Simulation summary

r²SCAN gives a (110)-oriented surface of monoclinic Ca₂Zr₃O₈ in C2/m, No. 12 (O-terminated, with O and Ca beneath) a surface energy σ of 1.1 J m-2.

r²SCAN+rVV10 gives a (010)-oriented surface of monoclinic Ba₅CaTe₆ in C2/m, No. 12 (terminated by 2 Ba, with 2 Te beneath) a surface energy σ of 0.7 J m-2.